DFT results

| Formula | Symmetry | System | Theory | Remark | Result |
|---|---|---|---|---|---|
| Sr2NiPt5Ga8 | Cm | middle pair | r2SCAN+rVV10 | - | D(E) averaged from about 0.4 eV below to about 0.4 eV above E_F 0.413 states/eV per atom |
| HfZr4MoN6 | P3m1 | tantalum at the zirconium position (Ta_Zr) (site 1 of 4), 1 in 16 | DFT-r2SCAN | - | D(E) averaged from about 0.4 eV below to about 0.4 eV above E_F 0.332 states/eV per atom |
| Hf3PtS4Te4 | P2/m | 2D sheet, 1 layer | r2SCAN+D3(BJ) | - | cleaving energy 0.3 J m⁻² |
| In8PAs6Sb | Pmm2 | neutral indium vacancy (V_In) (next to 2 As, 1 P and 1 Sb), 32-atom cell, from the pure elements | BLYP | doubtful: it includes the strain energy of another functional's geometry | formation energy 1.4 eV |
| CaGa4 | P-1 | neutral gallium vacancy (V_Ga) (site 2 of 2), 25-atom cell, Ga-rich | PET-OMAD-S (machine-learned potential) | - | formation energy 0.6 eV |
| Ti2Ru3Ga | P4/mmm | (110) surface, 8.6 Å film | DFT-PBEsol | - | surface energy 2.6 J m⁻² |
| Ta5Nb3C2N2 | P3m1 | vanadium at the niobium position (site 1 of 3), 1 in 12 | r2SCAN+rVV10 | - | D(E) averaged from about 0.4 eV below to about 0.4 eV above E_F 0.376 states/eV per atom |
| CaBe2Ge2-type SrPd2Sb2 | - | (100) slab, 6.9 Å film | optB88-vdW | - | D(E) averaged from about 0.2 eV below to about 0.2 eV above E_F 0.725 states/eV per atom |
| Hf3Ti3C2N4 | P3m1 | molybdenum at the hafnium position (Mo_Hf) (site 2 of 3), 1 in 12 | r2SCAN+SOC | - | D(E) averaged from about 0.4 eV below to about 0.4 eV above E_F 0.293 states/eV per atom |
| Co3GaAl2Zn | C2/m | - | DFT-r2SCAN | doubtful | D(E) averaged from about 0.4 eV below to about 0.4 eV above E_F 0.385 states/eV per atom; spin polarization near the Fermi level -3.53 %; maximum spin magnetic moment on a single atom 0.739 Bohr magnetons |
| Ti2ZnN | P63/mmc | V substituting for Ti, 1 in 16 | DFT-HSE06 | - | D(E) averaged from about 0.4 eV below to about 0.4 eV above E_F 0.359 states/eV per atom |
| Hf2Co2In | - | (100)-oriented film, about 7 Å thick (on the ordered crystal's own axes), with Ni for the outermost Co | HSEsol | - | work function φ 3.9 eV |